| Formula | Case | Functional | Largest Ti-N bond length inside the adsorbate [Å] | Largest C-N bond length inside the adsorbate [Å] | Largest Ti-C bond length inside the adsorbate [Å] | Internal C-C bond length of the adsorbate [Å] |
|---|---|---|---|---|---|---|
| Ti(N(CH3)2)3Cp adsorbed on Si-terminated C54-TiSi2(111) precovered with 3.3 N(CH3)2 per nm² | 1.82 nm² cell | rev-vdW-DF2 | 1.95 | 1.46 | 2.44 | 1.42 |